{"compound": "gaseous HfH2F", "system": "name: fluorodihydridohafnium", "method": "r²SCAN-D4//ωB97X-D3(BJ)", "remark": "not checked against measurements", "E(neutral) − E(anion) at the anion's equilibrium geometry [eV]": 0.77}
{"compound": "gaseous HfCl(OMe)", "system": "name: chloro(methoxo)hafnium", "method": "ωB97M-V//ωB97X-D3(BJ)", "remark": "not checked against measurements", "E(neutral) − E(anion) at the anion's equilibrium geometry [eV]": 0.80}
{"compound": "gaseous c-C4F8", "system": "name: octafluorocyclobutane", "method": "ωB97M-V//ωB97X-D3(BJ)", "remark": "not checked against measurements", "E(neutral) − E(anion) at the anion's equilibrium geometry [eV]": 1.84}
{"compound": "gaseous W(OMe)", "system": "name: methoxotungsten", "method": "B2GP-PLYP-D3(BJ)//ωB97X-D3(BJ)", "remark": "not checked against measurements", "E(neutral) − E(anion) at the anion's equilibrium geometry [eV]": 1.06}
{"compound": "gaseous Hf(SiH3)(OMe)3", "system": "name: trimethoxo(silyl)hafnium", "method": "PBE0-D3(BJ)//ωB97X-D3(BJ)", "remark": "not checked against measurements; the ion is at best metastable", "E(neutral) − E(anion) at the anion's equilibrium geometry [eV]": 0.96}
{"compound": "gaseous NbI", "system": "name: niobium monoiodide", "method": "r²SCAN-D4//ωB97X-D3(BJ)", "remark": "not checked against measurements; a ground state's spin is unsure; probably a little low, as the bonds to iodine come out too short", "E(neutral) − E(anion) at the anion's equilibrium geometry [eV]": 1.43}
{"compound": "gaseous CrI2", "system": "name: chromium diiodide", "method": "r²SCAN-D4//ωB97X-D3(BJ)", "remark": "not checked against measurements; an electronic state is unsure; probably a little low, as the bonds to iodine come out too short", "E(neutral) − E(anion) at the anion's equilibrium geometry [eV]": 2.90}
{"compound": "gaseous FeF(CO)3", "system": "name: tricarbonylfluoroiron", "method": "PBE0-D3(BJ)//ωB97X-D3(BJ)", "remark": "not checked against measurements", "E(neutral) − E(anion) at the anion's equilibrium geometry [eV]": 3.09}